DFT results

Q: What does r²SCAN give for Ta$_2$NbO$_6$ (Immm, #71)?
A: The cell volume per atom is 13 Å^3/atom.